Calculated properties

Q: What does PBE give for ScInGa2O6 (R3, no. 146) (ε_biax = +2.25% in the (0001) plane, all other strains zero)?
A: The calculated E_g is 2.46 eV.

Task: estimate the PBE+D3(BJ) result for VSnS4 (C2/m, no. 12) (+2.4% strain applied along the [001] axis).
Answer: longest center-to-vertex distance in the V coordination polyhedron 2.396 angstrom and mean transverse strain ε_trans -0.890 %